With r²SCAN, we obtain for orthorhombic RhSc₃Zn₂ [Cmmm] a G-modulus of 50 GPa and a Young's modulus of 129 GPa. Calculations on tetragonal AgCuGeTe₄Zn [I-4] with r²SCAN+rVV10 yield a mean atomic volume of 28.4 Å³ per atom. Calculations on monoclinic ZrO2 [P21/c] with the study of doping limits (r²SCAN, against HSE06's band edges) yield an n-type doping limit below the conduction band minimum of -0.42 eV and a p-type dopability limit above the valence band edge of 1.10 eV. With r²SCAN+rVV10, we obtain for B4 magnesium sulfide a theoretical density of 2.08 g/cm³, a ΔE vs. competing phases of 49 meV/atom and a cohesive energy (E_coh) of 4.10 eV/atom. As measured, MgS (Fm-3m) has a cohesive energy of 3.83 eV per atom (heats of formation). As measured, MgS (cubic, Fm-3m) has a density of 2.68 g/cm³ (298 K). With r²SCAN+rVV10, we obtain for a (201)-oriented orthorhombic Cl₅CuK₂ surface [Pnma] (remark: perhaps lowered by a distortion) a surface energy of 0.31 J/m2. With r²SCAN, we obtain for cubic PbSn₇ [P-43m] a G-modulus of 22 GPa and a Young's modulus of 56 GPa. Calculations on Mg16Ti7SnO32 [C2] with r²SCANh yield a calculated band gap of 5.00 eV. With r²SCAN, averaged at 300 K, over all directions, we obtain for ThOSe [P4/nmm] a mean hole effective mass m_h* of 0.49 m_e. With r²SCAN, we obtain for tetragonal AlTi₂ [I4/mcm] a mean atomic volume of 17.4 Å³ per atom. With r²SCAN, we obtain for orthorhombic CoGa₃Mg₂ [Cmcm] a theoretical density of 5.60 g/cm³, a ΔE vs. competing phases of 27 meV/atom, a cohesive energy (E_coh) of 2.95 eV/atom and a D(E_F) of 0.35 per eV per atom. Calculations on a (310)-oriented cubic Ni₃Sb₄Th₃ surface [I-43d] (non-spin-polarized) with r²SCAN+rVV10 (remark: may be polar) yield a surface energy of 1.64 J/m2. With r²SCAN, we obtain for the (010) surface of Ca2In [Pnma] a surface energy of 0.71 J/m2. With r²SCAN+rVV10, we obtain for orthorhombic CdSTe₂Zn₂ [Cmc2₁] a G-modulus of 22 GPa and a Young's modulus of 59 GPa. Calculations on a (321)-oriented cubic RhTa₃ surface [Pm-3n] with GGA-PBEsol yield a surface energy of 3.07 J/m2. Calculations on the point defect Nᵢ in hexagonal Al₃C₅Zr₃ [P6₃/mmc] with r²SCAN yield an E_bind (single N interstitial) of -1.50 eV, a relaxation volume of one N interstitial of 10.3 Å³ and a net cell magnetic moment change ΔM for one added N atom of 0.00 μ_B. With r²SCAN+rVV10, we obtain for a (20-1)-oriented monoclinic Na₂Se₃Zn₂ surface [C2/c] a surface energy of 0.39 J/m2. With r²SCAN, we obtain for the (011) surface of SrBi2Nb2O9 [Cmc21] (remark: perhaps lowered by a distortion) a surface energy of 0.95 J/m2. Calculations on monoclinic Ca₂O₆TiW [P2₁/c] with r²SCAN+U yield a K_0 of 187 GPa. Calculations on Ga3AlP4 [I-42m] with HSE yield a calculated direct gap E_g^dir of 2.31 eV, a calculated E_gap with SO coupling of 2.26 eV, a theoretical density of 3.66 g/cm³ and a ΔE vs. competing phases of 4 meV/atom. Calculations on rhombohedral Cs₄F₁₂Ga₂KLi [R-3m] with r²SCAN+rVV10 yield a mean atomic volume of 17.1 Å³ per atom. Calculations on trigonal Bi₂CaO₆ [P-31m] with r²SCAN yield a magnetization M of 0.00 μB/atom. With r²SCAN+rVV10, we obtain for a (100)-oriented monoclinic B₇F₅₆FeSn₁₆ surface [Cm] a surface energy of 0.19 J/m2. With r²SCAN, we obtain for trigonal Ni₂PdSc₆ [P-3m1] a magnetization M of 0.00 μB/atom. Calculations on rhombohedral Bi₂GeTe₄ [R-3m] with r²SCAN+D4 yield a theoretical density of 7.24 g/cm³ and a ΔE vs. competing phases of 27 meV/atom. Experiment gives it a density of 7.512 g/cm³ (trigonal, calculated from X-ray cell).